Computed values

1. Ir₃Si₂ (P3̄m1, #164): PET-OMAD-S (machine-learned potential) bulk modulus 243 GPa
2. CaS₂ (I4/mcm, #140): DFT-PBEsol bulk modulus 62 GPa
3. WMoRu (P4/nmm): DFT-PBEsol bulk modulus 282 GPa
4. Ag₅In (P6̄2m, #189): DFT (r2SCAN) bulk modulus 97 GPa